Calculated properties

Within BLYP, CdZn3Se4 in P-4m2 is found to have a bulk modulus of 54 GPa.
SnTe₂ in P6₃mc was studied in r²SCAN+D3(BJ), where its bulk modulus equals 32 GPa.
Within PET-OMat-S (machine-learned potential), Au₂CuAlTe₄ in Aem2 is found to have a bulk modulus of 52 GPa.
Within MACE-MPA-0 (machine-learned potential), Mn₂Co₃Si in P6₃/mmc is found to have a bulk modulus of 152 GPa.
YO in Fm-3m was studied in r2SCAN meta-GGA, where its bulk modulus equals 156 GPa.
Within SevenNet-0 (machine-learned potential), Mg₂HgMnTe₄ in P3m1 (remark: not the ground state) is found to have a bulk modulus of 36 GPa.
Within PET-MAD-S 1.6 (machine-learned potential), Hf2Ga3 in P-1 is found to have a bulk modulus of 106 GPa.
Within GGA-PBEsol, Zr₄Ti₂MoBi in Amm2 is found to have a bulk modulus of 112 GPa.
Within HSE06+D3, Rn in P63/mmc is found to have a bulk modulus of 2 GPa.
Within MACE-MPA-0 (machine-learned potential), Sc₅AsTe₄ in Immm is found to have a bulk modulus of 63 GPa.
Ag₂NiSn in P4/nmm was studied in r2SCAN meta-GGA, where its bulk modulus equals 106 GPa.
Cr6InP in Pm-3 was studied in GGA-PBEsol, where its bulk modulus equals 208 GPa.
Within r2SCAN meta-GGA, La₃Hg₂Sn₄ in C2/m is found to have a bulk modulus of 57 GPa.
ScYSe3 in P21/m (on the lattice of ScBiSe3) was studied in GGA-PBEsol, where its bulk modulus equals 30 GPa.
Within r2SCAN meta-GGA, Co₂Sn₃Pb in Fmm2 is found to have a bulk modulus of 105 GPa.
Within PET-OMat-S (machine-learned potential), WCrCo₆ in Pmm2 is found to have a bulk modulus of 216 GPa.
ZrCoGa2 in Cmcm was studied in GGA-PBEsol, where its bulk modulus equals 152 GPa.
Within PET-OMat-S (machine-learned potential), Sr₂NI in R3̄m is found to have a bulk modulus of 40 GPa.
Within PET-MAD-S 1.6 (machine-learned potential), Cs3RbK2As2 in P3m1 is found to have a bulk modulus of 12 GPa.
Within GGA-PBEsol, HfRhGa in Pnma is found to have a bulk modulus of 167 GPa.
Within PET-OMat-S (machine-learned potential), BaNbB4 in P6/mmm (on the lattice of CaNbB4) is found to have a bulk modulus of 250 GPa.
Within r2SCAN meta-GGA, Ti8Fe3Ag in P4/mmm is found to have a bulk modulus of 147 GPa.
Within HSE06 hybrid DFT, LiSb₃O₄Br₂ in Amm2 (using the LiSb₃O₄Cl₂ cell parameters) is found to have a bulk modulus of 70 GPa.
Within GGA-PBEsol, Hg₇Al in Fm3̄m is found to have a bulk modulus of 42 GPa.
Within MACE-MPA-0 (machine-learned potential), SrMg₆Zn₄ in P6̄m2 is found to have a bulk modulus of 38 GPa.
Ti5Ru3 in Im-3m was studied in HSE12s, where its bulk modulus equals 207 GPa.
ordered Hf₁.₅Zr₀.₅NTe in P3m1 was studied in GGA-PBEsol, where its bulk modulus equals 156 GPa.
Li₂ZnGeS₄ in Ama2 was studied in SevenNet-l3i5+D3(BJ) (machine-learned potential), where its bulk modulus equals 51 GPa.
Within MACE-MPA-0 (machine-learned potential), BeHg₃S₂Te₂ in R3m (using the BeCd₃S₂Te₂ cell parameters) is found to have a bulk modulus of 49 GPa.
SrAgTeCl in P4/nmm was studied in PET-OMat-S (machine-learned potential), where its bulk modulus equals 35 GPa.
ScPdLiAl in F4̄3m (using the ScNiLiAl cell parameters) was studied in r2SCAN meta-GGA, where its bulk modulus equals 141 GPa.
Within HSE06 hybrid DFT, Sc2Ag2Cu2InSn in P-4m2 is found to have a bulk modulus of 96 GPa.